Calculated properties

- 1T-HfTe2 (space group P-3m1), Ru substituting for Hf, 1 in 9: HSE12 density of electronic states g(E) within roughly 0.4 eV on either side of the Fermi level 0.225 states/eV per atom
- In6Ti5 (space group Immm, No. 71), neutral missing titanium atom (V(Ti)) (site 2 of 3), calculated in a cell of 33 atoms: DFT (PBEsol) density of electronic states g(E) within roughly 0.4 eV on either side of the Fermi level 0.852 states/eV per atom
- CaSe2O5 (space group C2/c): DFT (PBEsol) E_form -1.52 eV per atom
- ordered PtS0.25Se1.75 (space group P3m1, No. 156): SOGGA density of electronic states g(E) within roughly 0.4 eV on either side of the Fermi level 0.237 states/eV per atom